First-principles data

w-aluminum nitride, nearest-neighbor Sc_Al–S_N pair, charge 0, spin 1/2, about Cs symmetry, nucleus: Al with 3 N at 1.85 to 1.87 Å and 1 S at 2.19 Å, 3.71 Å from the atom with the most spin, mean of 2 alike; DD-PBE0 on HSE06 geometries (remark: rough, as it's sensitive to the k-mesh; the isotropic part lacks core polarization); ²⁷Al Fermi contact coupling A_iso: 9.10 MHz; axial part b of the aluminum-27 hyperfine interaction (A∥ = A_iso + 2b): 1.12 MHz
alpha-alumina, nearest-neighbor Zr_Al–Hf_Al pair, charge +1, spin 1/2, about C3 symmetry, nucleus: Al with 6 O at 1.83 to 2.01 Å, 3.49 Å from the atom with the most spin, mean of 3 alike; r²SCAN on HSE06 geometries (remark: the isotropic part lacks core polarization); ²⁷Al Fermi contact coupling A_iso: 2.69 MHz; axial part b of the aluminum-27 hyperfine interaction (A∥ = A_iso + 2b): 0.44 MHz